Computed values

When PdIr₂ (space group No. 139) is calculated with RPBE, the density of states within about 0.2 eV of the Fermi level is 1.329 states/eV per atom.